Simulation summary

CsIr2Si2 (I4/mmm), (001) surface, another cut | r²SCAN | surface energy: 0.56 J/m²
WC-type TaN(30-31) slab | r2SCAN+rVV10 | surface energy: 3.59 J/m²
KGeSiH(11-20) slab (P3m1) | r2SCAN+rVV10 | surface energy: 0.93 J/m²
Mg2Pt(1 0 0) slab (Pnma) | r²SCAN | surface energy: 1.06 J/m²
ilmenite MgTiO3(01-12) slab | r²SCAN | surface energy: 1.34 J/m²
Hf2Bi(0 0 1) slab (I4/mmm) | r2SCAN+rVV10 | surface energy: 1.02 J/m²
Th2CTeSe (P3m1), (11-21) surface | r2SCAN+D4 | surface energy: 0.20 J/m²
SrLuPd2Ag(0 0 1) slab (Pmmn) | r²SCAN | surface energy: 0.69 J/m²
SrLu11Ir12(0 0 1) slab (P4/mmm) | r²SCAN | surface energy: 1.45 J/m²
CaYPd2(3 1 1) slab (Fm-3m) | PBE | surface energy: 1.07 J/m²
Pd3Te2 (Cmcm), (100) surface | r²SCAN | surface energy: 0.58 J/m²
AcCuGe(10-13) slab (P63/mmc) | r²SCAN | surface energy: 1.15 J/m²
PtHg4(1 0 0) slab (Im-3m) | PBE | surface energy: 0.55 J/m²
K2Pd3As(01-12) slab (R-3m) | r²SCAN | surface energy: 0.62 J/m²
SrAl2Si2(11-20) slab (P-3m1) | r²SCAN | surface energy: 0.84 J/m²
Pt2ZnAl(3 3 1) slab (Fm-3m) | r²SCAN | surface energy: 1.33 J/m²
MgCu2-type SrAl2(1 1 1) slab, alternative slab cut | PBE | surface energy: 0.80 J/m²
Y2Tc(1 0 1) slab (I4/mcm) | PBE | surface energy: 0.98 J/m²
LiRh6As4(10-11) slab (P-6m2) | r²SCAN | surface energy: 1.28 J/m²
Y3ScH(1 1 0) slab (Pm-3m) | r2SCAN+rVV10 | surface energy: 1.29 J/m²
rocksaline MgWN2(10-10) slab | r²SCAN | surface energy: 2.75 J/m²
BaAuH(21-30) slab (P63/mmc) | r2SCAN+rVV10 | surface energy: 0.60 J/m²
CsZr2Sn2Te2(0 0 1) slab (I4/mmm) | r²SCAN | surface energy: 0.25 J/m²
marcasite-type FeSe2(1 0 0) slab (Pnnm), non-spin-polarized | r2SCAN+rVV10 | surface energy: 1.67 J/m²